Simulation summary

PBEsol+D3 predicts that orthorhombic CuKS(001) surface in Pnma, #62 (film thickness 12.4 Å) has an EA of 2.07 eV. LDA gives the (100) face of tetragonal strontium cobalt tungstate (Sr2CoWO6) in I4/m, #87 (film thickness 5.5 Å) (remark: not the ground state) an EA of 4.02 eV. r2SCAN+D3(BJ)-ATM gives the (110) surface of YScN2 in I41/amd (16.6 Å film) an EA of 2.38 eV. PBEsol predicts that a neutral vacancy on the Si sublattice in a sheet of SiAsS (36 atoms/cell) has an EA of 4.78 eV. TM gives monoclinic Ag2Cr2SbS6(010) surface in C2/m, #12 (film thickness 5.4 Å) an EA of 4.89 eV. r²SCAN gives hexagonal IrBa3C3N3(0001) surface in P63/m, #176 (film thickness 11.4 Å) an EA of 1.56 eV. HSE06 predicts that cubic RuCaBa2O6(110) surface in Fm-3m, #225 (film thickness 5.9 Å) (remark: not the ground state) has an EA of 3.22 eV. PBEsol predicts that the (010) surface of Ga5P3Sb2 in Imm2 (10.1 Å film) has an EA of 4.23 eV. HSE06 gives the (11-20) surface of Ba2SH2 in P-3m1 (8.9 Å film) an EA of 1.08 eV. PBEsol predicts that the (10-10) surface of TlBr in P63/mmc (11.6 Å film) has an EA of 2.68 eV. PBEsol+D3(BJ) predicts that the (11-20) surface of Ga3AlP3Sb in R3m (9.9 Å film) has an EA of 4.27 eV. HISS predicts that a sheet of In2SiS3 in P-1 (3 layers) (remark: doubtful: the k-points may have missed a band edge, or a crossing of bands) has an EA of 2.77 eV. PBEsol predicts that the (11-20) face of hexagonal lithium sulphide (Li2S) in P63/mmc, #194 (film thickness 5.8 Å) has an EA of 2.05 eV. HSE06 gives a (001)-oriented film of HfCdF6 (thickness of about 8 Å, with substitution of the outermost F by Br) an EA of 4.01 eV. r²SCAN predicts that the (11-20) surface of B4P2AsSb in R3m (8.4 Å film) has an EA of 4.76 eV. PBEsol+D3 predicts that hexagonal CdBaOS(11-20) surface in P63mc, #186 (film thickness 10.4 Å) has an EA of 2.13 eV. LDA predicts that a 2D sheet of monoclinic SnZrHf2S8 in C2/m, #12 (2L) has an EA of 5.81 eV. HISS gives a sheet of Mo2SeTe3 in Cm (2 layers) (remark: doubtful) an EA of 4.31 eV. r²SCAN gives tetragonal Y2NBi(100) surface in P4/nmm, #129 (film thickness 4.5 Å) an EA of 2.64 eV. rVV10 predicts that a 2D sheet of orthorhombic AlGaSe3 in Cmc21, #36 (3L) has an EA of 4.58 eV. BEEF-vdW gives trigonal Zn3HgSTe3(11-20) surface in P3m1, #156 (film thickness 4.2 Å) an EA of 3.54 eV. PBEsol gives trigonal Ga3As2Sb(10-10) surface in P31m, #157 (film thickness 18.5 Å) an EA of 4.16 eV. r²SCAN gives the (11-20) surface of SrAgP in P63/mmc (6.5 Å film) an EA of 3.71 eV. HSE06 predicts that rhombohedral Ga2InB2P5(11-20) surface in R3m, #160 (film thickness 3.6 Å) has an EA of 3.69 eV.